First-principles data

[hybrid DFT (HSE06)] monoclinic HfO2 in P21/c, No. 14, F dopant on an O site adjacent to the F interstitial, charge -1, spin 1/2, on the O site with 3 Hf at a mean 2.08 Å, about C1 symmetry, nucleus: F with 3 Hf at 2.19 to 2.65 Å, 1 F at 2.23 Å and 3 O at 2.35 to 2.47 Å, part of the defect, 2.65 Å from the atom with the most spin (remark: in a test radical the isotropic part was over 25% off the all-electron value): principal fluorine-19 hyperfine coupling closest to zero = 23.5 MHz, middle-magnitude ¹⁹F HFC tensor principal component = 24.5 MHz, largest-magnitude principal value of the ¹⁹F hyperfine tensor = 32.1 MHz, core-polarization contribution to the isotropic ¹⁹F hyperfine constant = -0.51 MHz
[transition-state theory on rev-vdW-DF2//r2SCAN+rVV10] a-Si3N4 with 4.3 NH2/nm² and 4.3 NH/nm², reaction RuCpEt(CO)2 → Ru(C5H5)Et(CO)* + CO (RuCpEt(CO)2 = dicarbonyl(cyclopentadienyl)(ethyl)ruthenium) at a full inhibitor layer of acetic acid (bound by AcOH + NH2* → C2H3O2* + NH3; 4.3 per nm²), less one molecule per cell,, 1.16 nm² cell, gas at 10 Pa (remark: not checked against measurements; an unconfirmed saddle; its edge-sharing tetrahedra may be unusually reactive; one patch of a glass that a learned potential made; the slab has a lower form; with estimated vibrations): log10 of the surface reaction rate constant relative to the adsorbed state, k in s⁻¹, T = 250 °C = -9.6
[ωB97M-V//ωB97X-D3(BJ)] gas-phase ion-pair formation e⁻ + MoMeCl2 → MoMeCl⁺ + Cl⁻ + e⁻ (remark: not checked against measurements): thermochemical threshold at 0 K = 8.47 eV
[LAK + Boltzmann transport with a constant mean free path] B2OsY in Pnma, No. 62, r2SCAN structure, axes b < a < c (remark: not checked against measurements): Δρ_⊥/ρ_0 (orbital, averaged over three axes, Bλ = 100 T·nm) = 2.3 %, Δρ_⊥/ρ_0 (orbital, averaged over three axes, Bλ = 1000 T·nm) = 66 %, longitudinal orbital MR (three-axis average, field × mean free path = 100 T nm) = 1.2 %, longitudinal orbital MR (three-axis average, field × mean free path = 1000 T nm) = 18 %
[r2SCAN+rVV10] W(NtBu)2(NMe2)2 adsorbed on α-cristobalite SiO2(101) with 2.4 OSiMe3 and 2.4 OH per nm², coverage 0.61 per nm², intact (remark: one of several forms of this termination): energy cost of deforming the surface to its adsorbed geometry = 0.16 eV, adsorbate distortion energy = 0.06 eV, interaction term of the adsorption energy, with adsorbate and surface in their deformed geometries = -1.04 eV, dispersion component of the adsorption energy from the nonlocal correlation functional = -0.79 eV
[PBE0-D3(BJ)] gas-phase reaction SnCl3(NHEt) → SnHCl3 + HN=CHMe: imaginary frequency of the transition state (absolute value) = 835 cm^-1, d_TS(C-H), breaking bond = 1.764 Å, d_TS(Sn-N), breaking bond = 2.138 Å, interatomic distance between tin and hydrogen in the transition state, for the bond that forms = 1.890 Å
[DFT (r2SCAN)] amorphous InGaZnO4 (cooled at 270 K/ps), O atom (bonded to 3 In and 1 Zn at 2.06 to 2.30 Å) (the lower in coupling of 2 such), defect-free, quenched sample 4 (remark: such values missed their lab check; a learned potential made the glass; the sign means little, as η is near 1): C_Q (e²qQ/h) of ¹⁷O = 1.85 MHz, η_Q = 0.98
[rev-vdW-DF2] clean copper (111) surface, ordered monolayer of the alcohol C12H26O (R-OH → RO* + ½ H2, R = dodecyl), 3.64 molecules per nm², 1 per cell (remark: this kind of calculation missed its lab check; such changes were mostly too negative): work function shift ΔΦ on coating = -1.51 eV
[rev-vdW-DF2] hexafluoroacetylacetone (enol) adsorbed on Ir(111), with a quarter layer of O in fcc hollows (2×2), coverage 0.98 per nm², intact (remark: not checked against measurements; a bond of the surface opens): binding energy to the surface (negative if bound) = -1.37 eV
[PBE0-D3(BJ)//ωB97X-D3(BJ)] gas-phase dissociation GeH3(OtBu) → GeH2(OtBu) + H (remark: not checked against measurements): 0 K bond dissociation energy = 3.34 eV
[rev-vdW-DF2 on r2SCAN+rVV10 geometries] one Co atom on free-standing pristine monolayer 1T-PtS2 (remark: not checked against measurements; a trap on the path costs more to leave): barrier to cross the sheet from its landing position = 1.48 eV
[PW6B95-D3(BJ)//ωB97X-D3(BJ)] gas-phase reaction Ru(tmm)(CO)2 + Si(OH)(NH2)3 → RuH(OSi(NH2)3)(tmm)(CO)2, second reactant: a molecular model of a silanol on nitride; surface modeled: silicon nitride; tmm: trimethylenemethane (remark: not checked against measurements; the saddle lies below the product): enthalpy barrier at 298 K with respect to the free reactants on the singlet potential energy surface = 91.6 kJ mol⁻¹
[rev-vdW-DF2] N(CH3)2 on Si-terminated CoSi2(111): net Bader charge of the adsorbate = -0.62 e, Δφ on adsorption at 1.12 nm² per adsorbate = -0.69 eV, ω_max of the adsorbate (harmonic) = 3033 cm^-1
[r2SCAN-D4//ωB97X-D3(BJ)] the gas-phase dissociative ionization e⁻ + EtOH → CH2OH⁺ + CH3 + 2 e⁻, parent molecule: ethanol: thermochemical threshold at 0 K = 11.06 eV
[hybrid DFT (HSE06)] 4H-SiC in P63mc, C on Si's site next to O on C's site, in its lowest form at each charge (remark: not checked against measurements): charge-state +2 relaxation volume, Fermi level pinned to the valence band edge = -8.7 Å3, relaxation volume in charge state +2 with the Fermi level at the conduction band minimum = -8.0 Å3, biaxial strain coefficient of the formation energy ((001) plane, tensile strain positive) in charge state +2, Fermi energy at the valence-band maximum = 80 meV/%, strain sensitivity of the defect formation energy under [100] uniaxial tensile stress, signed minimum over orientations (q = +2, Fermi level at VBM) = -24 meV/%, formation energy change per unit tensile strain under [100] uniaxial stress, highest value over orientations, q = +2, E_F at the valence band maximum = 144 meV/%
[ωB97M-V//ωB97X-D3(BJ)] dissociation of CClBrI⁻ into CClI and Br⁻ in the gas phase (remark: not checked against measurements): dissociation energy at 0 K = 1.31 eV
[HSE06-D3(BJ)//r2SCAN+rVV10] Cu2O(100) with 5.6 bridging OH per nm² (a model of copper's native oxide), reaction [C2H5O]* + MoCl5 → Cl* + [C2H5O]MoCl4 at a full inhibitor layer of ethanol (bound by EtOH + OH* → C2H5O* + H2O; 5.6 per nm²), 1.43 nm² cell (remark: not checked against measurements; from a constrained structure, not a true saddle; its electronic state is in doubt): ΔE‡ relative to the separated reactants = -0.20 eV
[rev-vdW-DF2] reaction SiH2N(C(CH3)(NCH(CH3)2))(CH(CH3)2)* → iPr-amd* + SiH2* on Ni/Si-terminated NiSi(010) (axes b < a < c), iPr-amd: N,N'-diisopropylacetamidinate: d_TS(N-Si), breaking bond = 2.26 Å, ν_imag of the transition state (magnitude, slab frozen) = 108 cm^-1, net QTAIM charge on the adsorbate in the transition state = -0.72 e, ZPE correction to E_a,fwd = -0.05 eV
[ωB97X-D3(BJ)] gaseous Co(iPr-amd)⁺, quartet, cation of: (N,N'-diisopropylacetamidinato)cobalt: vibrational zero-point energy = 6.688 eV
[r2SCAN+rVV10 on rescaled rev-vdW-DF2 geometries] Pt substituting for one Co atom at a depth of 0.2 Å in Al/Co-terminated CoAl(110) (remark: the same calculation in rev-vdW-DF2 missed its lab check on pure metals; the slab may have a lower magnetic state): substitution energy of Pt for Co relative to solid Pt and ferromagnetic bulk Co = -1.92 eV, energy of the impurity at this site relative to the same kind of site 4.1 Å deep (negative means more stable here) = -1.19 eV
[transition-state theory on optB88-vdW//r2SCAN+rVV10] pristine W(110), reaction Mo(MeCp)(CO)2(NO) → O* + C8H7MoNO2* (Mo(MeCp)(CO)2(NO) = dicarbonyl(methylcyclopentadienyl)(nitrosyl)molybdenum) at a full inhibitor layer of aniline (bound by aniline → C6H6N* + ½ H2; 2.0 per nm²), 1.48 nm² cell, gas at 10 Pa (remark: not checked against measurements; an upper limit; with estimated vibrations): log10 of the reactive sticking coefficient at 250 °C = 0.0
[DFT (r2SCAN)] amorphous In-Ga oxide (In:Ga = 1:2), O atom (bonded to 2 In and 2 Ga; 3.23 Å from the defect) at an O vacancy (charge 0; the missing O was bonded to 1 In and 3 Ga; nearest metals In at 1.8 Å, Ga at 1.9 Å, Ga at 2.3 Å, Ga at 2.3 Å and Ga at 3.2 Å) (remark: not checked against measurements; a learned potential made the glass; with the core hole its sign may differ): O 1s BE shift (initial state only) vs. mean O BE of the defect-free film = 0.57 eV, O 1s binding energy shift in the initial-state approximation, relative to the same atom without the defect = -0.03 eV
[CCSD(T)//ωB97X-D3(BJ)] reaction C2H5F(g) + e⁻ → C2H5(g) + F⁻(g), parent molecule: fluoroethane (remark: not checked against measurements): thermochemical threshold at 0 K = 1.45 eV
[r2SCAN+rVV10 with HSE06 band edges] alpha-GeTe in R3m, No. 160, Sn dopant on a Ge site, in the growth that favours it most, with chemical potentials relative to the elements of -0.55 eV for Sn and 0 eV for Ge (remark: the defect may not keep this charge in a larger cell; not checked against measurements): formation energy (charge -1, Fermi level at VBM) = 1.24 eV, formation energy (charge -2, Fermi level at VBM) = 2.18 eV
[a collision-limit estimate on r2SCAN-D4//PBE0-D3(BJ)] gas-phase reaction MoO2(acac)2 → MoO2(acac) + acac, acac: acetylacetonato (remark: not checked against measurements): upper bound on log10(k∞/s⁻¹) at 200 °C = -14.5, upper bound on log10(k∞/s⁻¹) at 300 °C = -8.3, upper bound on log10(k∞/s⁻¹) at 400 °C = -3.9
[DFT (PBEsol)] polar orthorhombic (Pca21) Hf0.5Zr0.5O2 with La on 6.25% of the cation sites, Ti on 3.12% of the cation sites and compensating vacancies on 1.56% of the O sites, stress-free, one quasi-random Zr15Hf14La2TiO63 cell, single domain, axis 1 the long one and 3 along the polarization as counted from fluorite (remark: not checked against measurements): elastic modulus C11 = 325 GPa, elastic modulus C22 = 355 GPa, elastic modulus C33 = 348 GPa, elastic modulus C23 = 120 GPa, elastic modulus C13 = 106 GPa, elastic modulus C12 = 130 GPa
[DFT (r2SCAN)] polar orthorhombic (Pca21) ZrO2 with Ce on 25% of the cation sites, stress-free, one quasi-random Zr24Ce8O64 cell, single domain, axis 1 the long one and 3 along the polarization as counted from fluorite (remark: not checked against measurements; the polar phase is strongly distorted): stress-form piezoelectric constant (e31) = -0.49 C/m2, stress-form piezoelectric constant (e32) = -1.05 C/m2, stress-form piezoelectric constant (e15) = -0.05 C/m2, stress-form piezoelectric constant (e24) = 0.83 C/m2
[HSE06-D3//r2SCAN+rVV10] Sn(NMe2)4 adsorbed on Si(100)-(2×1), with one H on each dimer atom, coverage 0.85 per nm², intact (remark: not checked against measurements; at best metastable, as a reacted form is lower in r2SCAN+rVV10): binding energy to the surface (negative if bound) = -0.80 eV
[PBE0-D3(BJ) on r2SCAN+rVV10 geometries] amorphous SiC:H dielectric whose H atomic fraction is 42% (represented by Si40C44H60), one CH4 molecule, at one cell's lowest site, centred 2.2 Å from the nearest atom of the undisturbed glass, closest contact H to H 1.89 Å (remark: not checked against measurements; the glass is a bond-switching model): insertion energy (from the gas phase, negative when bound) = 0.01 eV
[LAK on r2SCAN geometries] a-InGaZnO (In:Ga:Zn = 1:3:2), O atom (bonded to 2 In and 1 Zn; 2.71 Å from the defect) at an O vacancy (charge 0; the missing O was bonded to 3 In and 1 Ga; nearest metals Ga at 1.7 Å, In at 2.2 Å, In at 2.5 Å, In at 2.6 Å and Zn at 3.1 Å) (remark: such values missed their lab check; a learned potential made the glass): C_Q (e²qQ/h) of ¹⁷O = 4.94 MHz
[r2SCAN-D4//ωB97X-D3(BJ)] gaseous Ir(Me-amd)(CO)2, name: dicarbonyl(N,N'-dimethylacetamidinato)iridium (remark: not checked against measurements): first vertical ionization energy = 7.38 eV, adiabatic ionisation energy = 7.18 eV, EA_adiab = 0.33 eV, vertical detachment energy (VDE) of the anion = 1.03 eV
[B2GP-PLYP-D3(BJ)//ωB97X-D3(BJ)] F-loss channel forming MoF3Cl2⁻ in DEA to gaseous MoF4Cl2 (remark: not checked against measurements): thermochemical threshold at 0 K = -0.23 eV